According to LDA, Ge3C (space group P-4m2) has an electronic DOS in a window of about ±0.2 eV centered on the Fermi energy of 0.108 states/eV per atom.
According to GGA-PBEsol, Nb4CN3 (space group P4/mmm) has an electronic DOS in a window of about ±0.2 eV centered on the Fermi energy of 0.443 states/eV per atom, a shear modulus (VRH average) of 168.4 GPa, a Young's modulus E in the Hill approximation of 431.6 GPa, a C11 of 551.8 GPa, a C12 of 310.8 GPa and a C13 of 129.4 GPa.
According to WC, Ti2MoCN2 (space group P3m1) has an electronic DOS in a window of about ±0.2 eV centered on the Fermi energy of 0.461 states/eV per atom.
At the GGA-PBEsol level, tr3-CaSi2 (-2.4% uniaxial strain along [1-100]) shows an electronic DOS in a window of about ±0.2 eV centered on the Fermi energy of 0.242 states/eV per atom, a mean carrier speed at the Fermi energy of 4.156 10⁵ m/s, a free-carrier plasma energy averaged over all directions of 2.535 eV, a direction-averaged ρλ of 38.60 10⁻¹⁶ Ω m², a strain energy of 4.435 meV per atom and a uniaxial tensile stress (negative in compression) of -2.786 GPa.
At the r²SCAN level, α-Sn (space group Fd-3m) (-1% biaxial strain in the (001) plane) shows an electronic DOS in a window of about ±0.2 eV centered on the Fermi energy of 0.029 states/eV per atom, a strain energy of 1.551 meV per atom and a half-trace of the in-plane stress tensor (compression negative) of -0.707 GPa.
According to WC, RuCu (space group P-6m2) has an electronic DOS in a window of about ±0.2 eV centered on the Fermi energy of 1.222 states/eV per atom, a mean carrier speed at the Fermi energy of 3.721 10⁵ m/s, a free-carrier plasma energy averaged over all directions of 7.336 eV, an ω_p (basal plane) of 7.952 eV, a ħω_p,c of 5.913 eV and a direction-averaged ρλ of 4.600 10⁻¹⁶ Ω m².
According to LDA, Sc2BSi2 (space group I4/mmm) has an electronic DOS in a window of about ±0.2 eV centered on the Fermi energy of 0.531 states/eV per atom.
At the GGA-PBE level, KAu2 (space group P6/mmm) shows an electronic DOS in a window of about ±0.2 eV centered on the Fermi energy of 0.210 states/eV per atom and a mean carrier speed at the Fermi energy of 10.13 10⁵ m/s.
According to GGA-PBE, CrB-type NbB (+3.38% shear strain between [010] and [001]) has an electronic DOS in a window of about ±0.2 eV centered on the Fermi energy of 0.235 states/eV per atom and a mean carrier speed at the Fermi energy of 5.964 10⁵ m/s.
At the GGA-PBEsol level, Pt2Si (space group I4/mmm) shows an electronic DOS in a window of about ±0.2 eV centered on the Fermi energy of 0.249 states/eV per atom, a mean carrier speed at the Fermi energy of 10.50 10⁵ m/s, a free-carrier plasma energy averaged over all directions of 7.252 eV, an ω_p (basal plane) of 6.052 eV, a ħω_p,c of 9.193 eV and a direction-averaged ρλ of 10.81 10⁻¹⁶ Ω m².
According to GGA-PBEsol, AuIn2 (space group Fm-3m) has an electronic DOS in a window of about ±0.2 eV centered on the Fermi energy of 0.347 states/eV per atom, a mean carrier speed at the Fermi energy of 11.40 10⁵ m/s, a free-carrier plasma energy averaged over all directions of 7.396 eV and a direction-averaged ρλ of 11.19 10⁻¹⁶ Ω m².
At the GGA-PBE level, WV2 (space group Fd-3m) shows an electronic DOS in a window of about ±0.2 eV centered on the Fermi energy of 0.548 states/eV per atom.